First-principles data

* ZnRu15Si16 (Fm-3m): r2SCAN+D3(BJ) D(E) averaged from about 0.4 eV below to about 0.4 eV above EF 0.194 states/eV per atom
* K2Ag2GeSe4 (Fddd), Rb substitutional on K, sublattice concentration 1/8: r2SCAN theoretical largest Eg near the Fermi energy 1.550 eV, theoretical E_LUMO − E_HOMO 1.550 eV [experiment: undoped K2Ag2GeSe4 (orthorhombic): band gap = 2.0 eV]
* YFe2AsP (Fmm2): HSE06 theoretical band-gap energy 0.00 eV
* CaLaZn (I4mm), (110) surface, 10.2 Å film: r2SCAN average nearest-neighbor distance 3.090 Å, height difference between the highest and lowest nuclei in the film 7.789 Å, minimum nearest-neighbour distance 3.042 Å